- Sc(acac)3 adsorbed on Al/Sc-terminated Al3Sc(111) precovered with 3.4 C2H5 per nm², 2.03 nm² cell, acac: acetylacetonate: RPBE//rev-vdW-DF2 (remark: the same calculation in rev-vdW-DF2 missed its lab check on clean surfaces; the layer rearranges into a higher form than its reference, and a lower one may exist) E_ads (negative if bound) 3.49 eV, E_ads − E_ads(clean surface), positive if weaker 2.78 eV
- monoclinic Ga2O3, S_O–Va_Ga complex, Ga site of CN 4 (mean Ga–O 1.84 Å) plus O site of CN 4 (mean O–Ga 2.01 Å), net spin 1 μB at charge +2, 0 μB at charge +1, metastable at charges +2 and +1: HISS (remark: it has rearranged away from the named sites; one charge is never the lowest (negative U); the same atoms are lower as another defect; such values missed their lab check) Franck–Condon energy EFC in final charge state +2, from the ground-state geometry of initial charge state +1 1.35 eV, Huang–Rhys factor for lattice relaxation after the charge-state change +1 → +2, evaluated in charge state +2 37, effective phonon energy ħΩ in charge state +2, along the +2/+1 configuration coordinate 32 meV, Franck–Condon energy EFC in final charge state +1, from the ground-state geometry of initial charge state +2 1.48 eV, Huang–Rhys factor for lattice relaxation after the charge-state change +2 → +1, evaluated in charge state +1 37, effective phonon energy ħΩ in charge state +1, along the +2/+1 configuration coordinate 35 meV
- SnF4 (001) surface, ligand transfer F* + GeCl4 → Cl* + GeFCl3, which hands Cl to a top Sn atom (originally bonded to 6 F), simulation cell with a 1.65 nm² cross-section parallel to the surface: r2SCAN+rVV10 (remark: not checked against measurements) ΔE_ads before reaction (negative if bound) -0.41 eV, energy of the separated products relative to the separated reactants -0.22 eV, E(adsorbed products) − E(separated reactants) -0.76 eV, reaction energy of the product desorption step 0.54 eV
- TiSi2 (space group Cmcm), I at a vacancy trap on the Ti sublattice, I coordination: 10 Si + 3 Ti, one Si relocated (Si site → Ti site): r2SCAN (remark: not checked against measurements; the lowest interstitial has a host atom off its site, which may take a high barrier to reach; the small cell strains the interstitial, raising its energy) interstitial I–vacancy binding energy without zero-point correction (positive = attractive) 3.16 eV, binding energy Eb between the vacancy and the I interstitial (zero-point vibrations included, positive if binding is favourable) 3.16 eV